Simulation summary

r²SCAN+rVV10 on r²SCAN geometries predicts that the recoil ejection of AlF from the surface of fluorinated α-Al2O3(0001), with 15.3 bridging F per nm², then modified (O replaced by 2 F: 2.9 per nm²) (AlF launched as a whole along the outward normal, its Al having 5 bonds to surface F and lying 1.35 Å below the outermost atom, 1.37 nm² surface cell, T = 0 K) (remark: not checked against measurements) has an energy cost of removing a neutral AlF group with both fragment and surface held rigid of 14.05 eV.
PBEsol on r²SCAN geometries gives the recoil ejection of AlCl from the surface of pristine Al(111) after an uptake of 7.3 Cl atoms nm⁻² (kick along the outward normal to the group fragment of 1 Al and 1 Cl as a whole with ligands that it shared with its neighbours, which has 8 Al-Al and 1 Cl-Al bonds to the surface and whose Al lies 5.72 Å below the highest atom, 0.83 nm² cell at 0 K) (remark: the same calculation in r2SCAN missed its lab check on differences between elements' cohesive energies) a frozen-atom removal energy (to take neutral fragment of 1 Al and 1 Cl far away with every atom frozen) of 2.76 eV.
PBEsol on r²SCAN geometries gives the recoil ejection of HfF from the surface of fluorinated monoclinic HfO2 (001) bearing 7.6 bridge-bonded F/nm², then modified by 5.7/nm² substitutions of 2 F for an O (Hf at z_top − 1.61 Å (z_top = highest atom), HfF kicked as one unit along the outward normal, bonded to the surface via 2 Hf-O and 5 Hf-F, A = 1.06 nm², T = 0 K) (remark: not checked against measurements) an energy cost of removing a neutral HfF group with both fragment and surface held rigid of 20.55 eV.
RPBE on r²SCAN geometries predicts that the recoil ejection of Si from the surface of Br-passivated 2×1 Si(100) surface with each dimer atom capped by a single Br (kick along the outward normal to Si, 4 Si-Si bonds to the surface, 3.31 Å below the highest atom, 1.18 nm² cell at 0 K) (remark: the same calculation in r2SCAN missed its lab check on differences between elements' cohesive energies) has an energy cost of removing a neutral silicon atom with all atomic positions fixed of 8.04 eV.